Calculated properties

G₀W₀@r2SCAN gives spinel Rh2MgO4 (start: r²SCAN) a minimum direct band gap E_g (G0W0 on r2SCAN) of 2.90 eV and an energy of the minimum direct gap above E_g in r²SCAN-based G₀W₀ of 0.00 eV.